DFT results

- TaC (tantalum carbide) (P63/mmc, #194): vdW-DF-cx ΔHf -0.69 eV/atom; vs lab value: TaC (rock-salt, Fm-3m): formation enthalpy -144.8 kJ/mol (298 K)
- Zr2MnCo4SnSb2 (P3m1): DFT (r2SCAN) ΔHf -0.42 eV/atom
- LiCaCuSn2Te4 (R3m, #160): hybrid DFT (HSE06) ΔHf -0.71 eV/atom
- Ca2LuInSe4 (Cmmm, #65): DFT (r2SCAN) ΔHf -1.85 eV/atom